ordered In0.5Ga0.5As0.5Sb0.5 (P3m1, trigonal), (0001)-plane biaxial strain: +1% / PBE / perpendicular strain ε⊥ along the (0001) normal: -0.457 %
TaVO5 (tantalum vanadium oxide) (I4mm, tetragonal) / PBEsol / a-axis length: 5.085 Å / unit-cell parameter c: 9.159 Å / mass density: 4.374 g/cm³ / mean nearest-neighbour distance: 1.796 Å
BaPbSn2O6 (Pmm2) / PBE+U / theoretical lowest direct bandgap: 0.830 eV
InGaPSb (Pmm2), -1.2% biaxial strain in the (100) plane / SevenNet-0 (machine-learned potential) / E(ε) − E(0): 1.870 meV per atom / ⟨σ∥⟩ (tension positive): -0.902 GPa
Al7As3PSb3 (P1) / PET-OMat-S+D3(BJ) (machine-learned potential) / lowest Γ-point phonon frequency excluding acoustic modes (imaginary reported as negative): 76.44 1/cm
ordered AlP0.5As0.5 (R3m, rhombohedral), (0001)-plane biaxial strain: +4.5% / LDA / E(ε) − E(0): 44.44 meV per atom / ⟨σ∥⟩ (tension positive): 6.997 GPa
CaCd3Zn2S6 (P3m1) / HSE06@PBE / theoretical VBM–CBM gap: 2.44 eV
Sn2Si3Ge5 (I-4m2) / PBEsol / a-axis length: 4.065 Å / unit-cell parameter c: 28.92 Å / mass density: 4.758 g/cm³ / mean nearest-neighbour distance: 2.462 Å
Zr2N (zirconium nitride) (P4_2/mnm, tetragonal) / SCAN / density of states N(E) averaged over approximately EF ± 0.2 eV: 0.459 states/eV per atom
Ba2HfPbO6 (barium hafnium lead oxide) (P4/mmm, tetragonal) / vdW-DF-C09 / average volume per atom: 15.2 Å^3/atom
VHf2NbO8 (vanadium hafnium niobium oxide) (I-4, tetragonal) / TPSS / electron effective mass m*: 1.47 m₀
Na2MgF4 (sodium magnesium fluoride) (I4/mmm, tetragonal) / PBE+D3(BJ) / average volume per atom: 12.7 Å^3/atom